Computed values

Within RPBE//r²SCAN+rVV10, the reaction 1/2 Cl2(g) → Cl(surface) on initially bare GaN(10-10), after adsorbing 8.1 Cl per nm² (0.99 nm² cell) (remark: not checked against measurements; a rebuilt layer, which a real surface needn't reach) is found to have a mean ΔE_rxn from zero up to this coverage of -1.20 eV and an average reaction energy from 6.1 per nm² to this coverage of -1.24 eV.
Within r²SCAN+rVV10, the reaction HF(g) → HF(surface, split or whole) on rearranged form of amorphous SiO2 with OH, after adsorbing 1.4 HF per nm² (1.45 nm² cell) (remark: not checked against measurements; a rebuilt layer, which a real surface needn't reach; one patch of a glass that a learned potential made) is found to have a mean ΔE_rxn from zero up to this coverage of -1.23 eV and an average reaction energy from 0.7 per nm² to this coverage of -1.25 eV.
The reaction HBr(g) → Br(surface) + 1/2 H2(g) on initially bare Si(111), with adatoms and rest atoms (2×2), after adsorbing 1.3 Br per nm² (1.53 nm² cell) was studied in RPBE//r²SCAN+rVV10 (remark: r2SCAN+rVV10 missed its lab check on metals), where its mean ΔE_rxn from zero up to this coverage equals -1.42 eV.
The reaction N(g) → N(surface) on clean Rh(100) surface after uptake of 0.9 N atoms/nm² (1.15 nm² surface cell) was studied in rev-vdW-DF2//r²SCAN+rVV10 (remark: r2SCAN+rVV10 missed its lab check), where its mean ΔE_rxn from zero up to this coverage equals -5.75 eV.
The reaction HCl(g) → HCl(surface, split or whole) on hydroxylated α-Al2O3(1-102), with 4.1 terminal OH and 4.1 bridging OH per nm², after adsorbing 1.6 HCl per nm² (1.22 nm² surface cell) was studied in r²SCAN+rVV10 (remark: not checked against measurements; the starting surface has a lower form), where its mean ΔE_rxn from zero up to this coverage equals -2.33 eV and its average reaction energy from 0.8 per nm² to this coverage equals -2.32 eV.
Within rev-vdW-DF2//r²SCAN+rVV10, the reaction H(surface) + 1/2 Cl2(g) → Cl(surface) + 1/2 H2(g) on Cl-for-H exchanged 4H-SiC(000-1) (1.0 per nm²) starting from one H on every top C (0.98 nm² surface cell) (remark: r2SCAN+rVV10 missed its lab check on metals; on the hexagonally stacked one of this polytype's two terraces) is found to have a mean ΔE_rxn from zero up to this coverage of -0.29 eV.
The reaction HCl(g) → HCl(surface, split or whole) on Ge(100)-(2×1) passivated with one H per dimer atom (two per dimer) at an adsorbed HCl coverage of 0.8 per nm² (1.28 nm² surface cell) was studied in rev-vdW-DF2//r²SCAN+rVV10 (remark: r2SCAN+rVV10 missed its lab check on metals; a rebuilt layer, which a real surface needn't reach), where its mean ΔE_rxn from zero up to this coverage equals -0.60 eV.
The reaction OH(surface) + HF(g) → F(surface) + H2O(g) on rearranged form of hydroxylated tetragonal SrTiO3(001), SrO-ended, with OH that bridge two Sr and lattice OH, after replacing 5.0 OH per nm² by F (1.21 nm² cell) was studied in (RPA+rSE)@PBEsol//r²SCAN+rVV10 (remark: not checked against measurements; rSE may overbind here), where its mean ΔE_rxn from zero up to this coverage equals -0.68 eV.